Q: What does HSE06 ΔSCF on r²SCAN+rVV10 geometries give for an N atom (in C4H13MoN2; bonded to 2 C and Mo; N-C 1.46 Å, N-Mo 1.90 Å) of the adsorbed product of the step O-Mo(NMe2)3* → O-MoH(NMe2)2* + MeN=CH2 (earlier: Mo(NMe2)4 binds at O-H and loses NMe2 as HNMe2) on α-cristobalite SiO2(101) with 4.9 single silanols per nm² (coverage 0.61 per nm²) (remark: its lab check passed, but had no case like this; not fully relaxed in its magnetic state; the product may have lower forms)?
A: The N 1s core-electron binding energy (CEBE) from the adsorbate-free substrate's vacuum level on a scale anchored to one measured line is 404.11 eV.

Task: estimate the r²SCAN ΔSCF on r²SCAN+rVV10 geometries result for an N atom (in C6H18HfN3; bonded to 2 C and Hf; accepting an H bond from N; one of 3 alike) of the adsorbed product of the step N-H* + HfCp(NMe2)3 → N-Hf(NMe2)3* + CpH on β-Si3N4(0001) with 6.0 NH2 and 6.0 NH per nm² (coverage 0.67 per nm²) (remark: its lab check passed, but had no case like this; the product may have lower forms).
Answer: N 1s core-electron binding energy (CEBE) from the adsorbate-free substrate's vacuum level on a scale anchored to one measured line 401.34 eV, ΔE_B(N 1s) relative to the substrate line 0.92 eV, initial-state contribution to the N 1s core-level shift relative to the substrate peak 0.57 eV and final-state contribution to the N 1s core-level shift relative to the substrate peak 0.35 eV

Task: estimate the HSE06 ΔSCF on r²SCAN+rVV10 geometries result for an N atom (bonded to 2 C, and to Hf of the surface) of intact adsorbed pyridine on hydroxylated monoclinic HfO2(-111), with 2.3 terminal OH and 2.3 bridging OH per nm² (coverage 0.76 per nm²) (remark: its lab check passed, but had no case like this).
Answer: N 1s core-electron binding energy (CEBE) from the adsorbate-free substrate's vacuum level on a scale anchored to one measured line 405.22 eV

Task: estimate the r²SCAN ΔSCF on r²SCAN+rVV10 geometries result for an N atom (in C2H6NSi; bonded to 2 C and Si) of reacted SiH3(NMe2) (split into C2H7NSi (on Ru) and 2 × H (on Ru)) on Ru(0001), with a quarter layer of O in hcp hollows (2×2) (coverage 0.99 per nm²) (remark: its lab check passed, but had no case like this; other products may be lower).
Answer: N 1s core-level binding energy (CLBE, Fermi-level reference, aligned to one measured peak) 398.61 eV